Fe4Ni [I4/mmm], (001)-oriented surface, 7.1 Å thick layer
functional: DFT-PBE
net magnetic moment μ: 2.35 μB/atom

ScFeCl6 [R3], free-standing 2D crystal, number of layers: 1
functional: HSEsol
net magnetic moment μ: 0.62 μB/atom

Fe2B [I4/mcm]
functional: DFT (LDA)
net magnetic moment μ: 1.20 μB/atom
lab value: saturation moment per atom 1.27 μB (0 K, absolute saturation)

CoGe2 [P-3m1], (10-10)-oriented surface, 7.9 Å thick layer
functional: DFT-PBE
remark: doubtful
net magnetic moment μ: 0.17 μB/atom

Co, slab cut parallel to the (001) plane, about 10 Å thick, with iridium in place of the outermost cobalt
functional: DFT-PBEsol
remark: doubtful
net magnetic moment μ: 1.09 μB/atom

RhCo2 [P-3m1], (10-10)-oriented surface, 11.3 Å thick layer
functional: RPBE
net magnetic moment μ: 1.40 μB/atom

HfFeGe [P-62m], (10-10) surface, 11.2 Å film
functional: DFT (r2SCAN)
remark: doubtful
net magnetic moment μ: 0.58 μB/atom

Fe2PtNi [Pmmm], (110)-oriented surface, 6.3 Å thick layer
functional: optB88-vdW
net magnetic moment μ: 1.69 μB/atom

Ti3CuAl2 [P2/m], (001)-oriented surface, 6.8 Å thick layer
functional: DFT-PBEsol
net magnetic moment μ: 0.00 μB/atom

L10 NiAu, (110)-oriented surface, 10.4 Å thick layer
functional: DFT-PBE
net magnetic moment μ: 0.19 μB/atom

TiVO4 [Cmmm], (100)-oriented surface, 9.8 Å thick layer
functional: AM05
net magnetic moment μ: 0.17 μB/atom

Ni, (001)-oriented surface, 19.3 Å thick layer
functional: DFT-PBE
net magnetic moment μ: 0.63 μB/atom